compound, case, theory, remark, result
bare W(110), "reaction AlMe2(OiPr) → AlC4H10O* + CH3* (AlMe2(OiPr) = isopropoxodimethylaluminium) at a full inhibitor layer of aniline (bound by aniline → C6H6N* + ½ H2; 2.7 per nm²), less one molecule per cell,, 1.48 nm² cell, gas at 10 Pa", transition-state theory on r²SCAN+rVV10, "not checked against measurements; the product can fall back, so it assumes a further step that takes 1 s; with estimated vibrations", "base-10 logarithm of the per-site net rate in s⁻¹ at 150 °C, assuming no competing reactions 3.1; base-10 logarithm of the per-site net rate in s⁻¹ at 250 °C, assuming no competing reactions 2.5; base-10 logarithm of the per-site net rate in s⁻¹ at 350 °C, assuming no competing reactions 2.1"
"Cu (111), bare", "HfCl4 adsorbed on a full inhibitor layer of imidazole (bound by imidazole → C3H3N2* + ½ H2; 6.1 per nm²), less one molecule per cell,, 1.48 nm² cell, gas at 10 Pa", transition-state theory on optB88-vdW//r²SCAN+rVV10, not checked against measurements; with estimated vibrations, "log10 of the equilibrium site occupancy (fraction of sites) by the intact molecule at 250 °C, neglecting reactions -4.3"
amorphous HfO2 with 6.7 F per nm², "MoCl5 adsorbed, 1.19 nm² cell", transition-state theory on r²SCAN+rVV10, not checked against measurements; one patch of a glass that a learned potential made; the slab has a lower form, "k_B T² d ln k_des/dT for molecular desorption at 250 °C 1.66 eV; lg(A/s⁻¹) for desorption of the undissociated molecule, T = 250 °C 17.9; log10 of the molecular desorption rate constant in s⁻¹ at 150 °C -1.9; log10 of the molecular desorption rate constant in s⁻¹ at 250 °C 1.9; log10 of the molecular desorption rate constant in s⁻¹ at 350 °C 4.4; log10 of the molecular desorption rate constant in s⁻¹ at 450 °C 6.3"
TiN(100) (clean surface), "reaction Ru(tmm)(CO)3 → Ru(tmm)(CO)2* + CO* (Ru(tmm)(CO)3 = tricarbonyl(trimethylenemethane)ruthenium) at a full inhibitor layer of phenylphosphonic acid (bound by PhPO3H2 → PC6H6O3* + ½ H2; 4.5 per nm²), less one molecule per cell,, 1.78 nm² cell, gas at 10 Pa", transition-state theory on rev-vdW-DF2//r²SCAN+rVV10, "not checked against measurements; a higher saddle may lie on the way; from a constrained structure, not a true saddle; with estimated vibrations", Arrhenius activation energy referenced to the adsorbed state at 250 °C 2.83 eV; log10[k(250 °C)/s⁻¹] for the adsorbed precursor state reacting -16.0; log10 of the rate constant of the reverse reaction in s⁻¹ at 250 °C -9.7; log10 of the reaction probability per impingement at T = 250 °C -30.0
"Ru (0001), bare", "reaction RuO4 → RuO3* + O* at a full inhibitor layer of (dimethylamino)dimethyl(octyl)silane (bound by SiMe2(nOct)(NMe2) → SiC12H28N* + ½ H2; 1.9 per nm²), 1.57 nm² cell, gas at 10 Pa", transition-state theory on rev-vdW-DF2//r²SCAN+rVV10, "not checked against measurements; an unconfirmed saddle; its electronic state is in doubt; the adsorbed precursor is ionized, so this holds only at about one per cell; with estimated vibrations", "base-10 logarithm of the per-site net rate in s⁻¹ at 150 °C, assuming no competing reactions 4.3; base-10 logarithm of the per-site net rate in s⁻¹ at 250 °C, assuming no competing reactions 4.3; base-10 logarithm of the per-site net rate in s⁻¹ at 350 °C, assuming no competing reactions 4.2"
amorphous SiO2 with 4.1 OH per nm², "reaction [C6H5O]* + MoO2Cl2 → Cl* + [C6H5O]MoO2Cl at a full inhibitor layer of phenol (bound by phenol + OH* → C6H5O* + H2O; 4.1 per nm²), less one molecule per cell,, 1.45 nm² cell", r²SCAN+rVV10, one patch of a glass that a learned potential made; the slab has a lower form, interatomic distance between the reacting molybdenum and oxygen atoms at the transition state 2.19 Å; interatomic distance between the reacting chlorine and silicon atoms at the transition state 2.58 Å; interatomic distance between the reacting molybdenum and chlorine atoms at the transition state 2.53 Å; interatomic distance between the reacting oxygen and silicon atoms at the transition state 1.76 Å
"amorphous Si3N4 with 4.3 NH2 and 4.3 NH per nm², carrying the product of CoCp(CO)2 → Co(C5H5)(CO)* + CO", "H2 adsorbed, 1.16 nm² cell, gas at 10 Pa", transition-state theory on rev-vdW-DF2//r²SCAN+rVV10, not checked against measurements; one patch of a glass that a learned potential made; the precursor's own reaction is doubtful; the slab has a lower form, "log10 of the equilibrium site occupancy (fraction of sites) by the intact molecule at 250 °C, neglecting reactions -8.2"
"Ir (111), bare", "reaction MoF6 → MoF5* + F*, 1.02 nm² cell, gas at 10 Pa", transition-state theory on r²SCAN+rVV10, "this method missed its lab check on sticking probabilities; a higher saddle may lie on the way; the adsorbed molecule has a nearly broken bond; the product can fall back, so it assumes a further step that takes 1 s; the product is barely a minimum; the saddle may be that of another motion", "base-10 logarithm of the per-site net rate in s⁻¹ at 150 °C, assuming no competing reactions -3.7; base-10 logarithm of the per-site net rate in s⁻¹ at 250 °C, assuming no competing reactions -5.4; base-10 logarithm of the per-site net rate in s⁻¹ at 350 °C, assuming no competing reactions -6.5; base-10 logarithm of the per-site net rate in s⁻¹ at 450 °C, assuming no competing reactions -7.3"
"pristine cubic TaN(100), distorted", "reaction Ru(dmbd)(CO)3 → C9H9O3Ru* + H* (by C-H scission, with the H going to the surface's N; Ru(dmbd)(CO)3 = tricarbonyl(2,3-dimethylbutadiene)ruthenium), 1.54 nm² cell", r²SCAN+rVV10, this method missed its lab check on barriers; a structure isn't fully relaxed; the ideal slab's distortion is peculiar to this cell, apparent activation energy relative to the separated reactants -1.61 eV
"disordered RuO2 layer on Ru(0001), with 3.8 OH per nm² (a model of ruthenium's native oxide)", "reaction Ru(EtCp)2 → C14H17Ru* + H* (by C-H scission; Ru(EtCp)2 = bis(ethylcyclopentadienyl)ruthenium) at a full inhibitor layer of butylphosphonic acid (bound by BuPO3H2 + OH* → PC4H10O3* + H2O; 3.8 per nm²), 1.57 nm² cell, gas at 10 Pa", transition-state theory on rev-vdW-DF2//r²SCAN+rVV10, not checked against measurements; its electronic state is in doubt; one patch of a glass that a learned potential made; with estimated vibrations, log10[k(250 °C)/s⁻¹] for the adsorbed precursor state reacting -12.4
wurtzite CoO(0001) with 5.7 bridging OH per nm² (a model of native cobalt oxide), "reaction O-H* + MoO2Cl2 → O-MoO2Cl* + HCl at a full inhibitor layer of aniline (bound by aniline + OH* → C6H6N* + H2O; 3.6 per nm²), less one molecule per cell,, 1.40 nm² cell, gas at 10 Pa", transition-state theory on optB88-vdW//r²SCAN+rVV10, not checked against measurements; the reference layer relaxed to a lower form; this method nearly closes the oxide's gap; with estimated vibrations, "base-10 logarithm of the per-site net rate in s⁻¹ at 250 °C, assuming no competing reactions 0.9; base-10 logarithm of the per-site net rate in s⁻¹ at 400 °C, assuming no competing reactions 3.4; base-10 logarithm of the per-site net rate in s⁻¹ at 550 °C, assuming no competing reactions 3.9"
amorphous MoO3 with 4.1 OH per nm² (a model of molybdenum's native oxide), "bis(ethylcyclopentadienyl)ruthenium adsorbed on a full inhibitor layer of pyridine (bound by pyridine → C5H4N* + H*; 2.0 per nm²), 1.46 nm² cell, gas at 10 Pa", transition-state theory on HSE06-D3(BJ)//r²SCAN+rVV10, not checked against measurements; a structure isn't fully relaxed; one patch of a glass that a learned potential made; with estimated vibrations, "log10 of the equilibrium site occupancy (fraction of sites) by the intact molecule at 250 °C, neglecting reactions -6.7"
2×1 reconstruction of Si(100) with one NH2 and one H coadsorbed on each dimer and NH2 at the same end of every dimer in a row, "reaction Si-H* + Ru(EtCp)2 → Si-Ru(EtCp)* + EtCpH (Ru(EtCp)2 = bis(ethylcyclopentadienyl)ruthenium) at a full inhibitor layer of butanethiol (bound by BuSH + NH2* → C4H9S* + NH3; 3.4 per nm²), less one molecule per cell,, 1.18 nm² cell", optB88-vdW//r²SCAN+rVV10, not checked against measurements; a spectator ligand has slipped on or left its metal; an unconfirmed saddle, apparent activation energy relative to the separated reactants 0.82 eV
(110) face of molybdenum with a half monolayer of atomic oxygen adsorbed in threefold hollow positions (2×1 periodicity), "reaction Ru(EtCp)2 → C14H17Ru* + H* (by C-H scission, on the surface's metal atoms; Ru(EtCp)2 = bis(ethylcyclopentadienyl)ruthenium) at a full inhibitor layer of butanethiol (bound by BuSH → C4H9S* + ½ H2; 5.0 per nm²), 1.82 nm² cell", r²SCAN+rVV10, "not checked against measurements; a structure isn't fully relaxed; from a constrained structure, not a true saddle", "apparent activation energy relative to the separated reactants 3.26 eV; E_TS − E_IS, with the adsorbed state as initial state (IS) 4.09 eV; ΔE_TS, inhibited minus uninhibited surface, each at its best site 3.69 eV"
"amorphous TiO2, 4.1 OH per nm², after the RuCpEt(CO)2 reaction O-H* + RuCpEt(CO)2 → O-Ru(C5H5)(CO)2* + C2H6", "reaction Ru(C5H5)(CO)2* + H2 → RuH(CO)2* + CpH, 1.46 nm² cell", ωB97M-V//r²SCAN+rVV10, not checked against measurements; one patch of a glass that a learned potential made, "E_TS − E_IS, with the adsorbed state as initial state (IS) 2.86 eV; apparent activation energy relative to the separated reactants 2.75 eV; reaction energy to the adsorbed products, relative to the separated reactants 0.62 eV; ΔE, separated reactants → separated products 2.60 eV; ΔE_des (gaseous product) 1.99 eV"
"Cu2O(100) with 5.6 bridging OH per nm² (a model of copper's native oxide), carrying the product of Mo(cht)(CO)3 → Mo(cht)(CO)2* + CO", "reaction Mo(cht)(CO)2* + H2 → Mo(cht)(CO)(H2)* + CO, 1.43 nm² cell", rev-vdW-DF2//r²SCAN+rVV10, not checked against measurements; an unconfirmed saddle; the adsorbed and transition states count from slightly different forms of the surface, "E_TS − E_IS, with the adsorbed state as initial state (IS) 1.22 eV"